Computed values

## ZnCuCa (No. 51)
DFT (r2SCAN) results
L*: 85
a* coordinate in CIELAB color space: -1
b* coordinate in CIELAB colour space: 2
CIELAB chroma: 2